{"formula": "bare Mo(110)", "case": "reaction C8H17S* → C8H17* + S* at a full inhibitor layer of 1-octanethiol (bound by OctSH → C8H17S* + ½ H2; 5.9 per nm²), 1.54 nm² cell", "xc": "transition-state theory on r2SCAN+rVV10", "remark": "this method missed its lab check on layers' densities and losses; with estimated vibrations", "Arrhenius activation energy of the forward reaction at 250 °C [eV]": 0.70, "common logarithm of the preexponential factor (in s⁻¹) of the forward rate constant at 250 °C": 13.4, "log10 of the first-order rate constant of the forward reaction in s⁻¹ at 250 °C": 6.7, "log10 of the forward rate per site in s⁻¹ at 250 °C, ignoring the reverse reaction": 6.7}
{"formula": "a-HfO2 slab with 6.7 surface OH per nm²", "case": "reaction C4H11O3Si* + H* → Si(nBu)(OH)3 at a full inhibitor layer of butyltrihydroxysilane (bound by Si(nBu)(OH)3 + OH* → SiC4H11O3* + H2O; 4.2 per nm²), A = 1.19 nm² per cell", "xc": "transition-state theory on rev-vdW-DF2//r2SCAN+rVV10", "remark": "r2SCAN+rVV10 missed its lab check on layers' densities and losses; one patch of a glass that a learned potential made; the reference surface relaxed to a lower form", "Arrhenius activation energy of the forward reaction at 250 °C [eV]": 0.66, "log10 of the first-order rate constant of the forward reaction in s⁻¹ at 250 °C": 6.9, "log kb (base 10, backward reaction, s⁻¹) at 250 °C": 8.9, "activation energy from the local Arrhenius slope for gaseous product desorption at 250 °C [eV]": 1.84, "log10 k in s⁻¹ for the product desorption step at 250 °C": 3.7}
{"formula": "W(110) (clean surface)", "case": "reaction C3H7O* → C3H6 + OH* at a full inhibitor layer of isopropanol (bound by iPrOH → C3H7O* + ½ H2; 4.0 per nm²), A = 1.48 nm² per cell", "xc": "transition-state theory on optB88-vdW//r2SCAN+rVV10", "remark": "r2SCAN+rVV10 missed its lab check on layers' densities and losses; with estimated vibrations", "Arrhenius activation energy of the forward reaction at 250 °C [eV]": 0.97, "log10 of the first-order rate constant of the forward reaction in s⁻¹ at 250 °C": 4.1, "log kb (base 10, backward reaction, s⁻¹) at 250 °C": 7.6, "log10 k in s⁻¹ for the product desorption step at 250 °C": 12.8}
{"formula": "bare TiN(100) surface", "case": "reaction CH3O3S* → CH3O2S* + O* at a full inhibitor layer of methanesulfonic acid (bound by MeSO3H → CH3SO3* + ½ H2; 5.6 per nm²), A = 1.78 nm² per cell", "xc": "transition-state theory on optB88-vdW//r2SCAN+rVV10", "remark": "r2SCAN+rVV10 missed its lab check on layers' densities and losses; with estimated vibrations", "Arrhenius activation energy of the forward reaction at 250 °C [eV]": 1.65, "log10 of the first-order rate constant of the forward reaction in s⁻¹ at 250 °C": -2.1, "log10 of the forward rate per site in s⁻¹ at 250 °C, ignoring the reverse reaction": -2.1}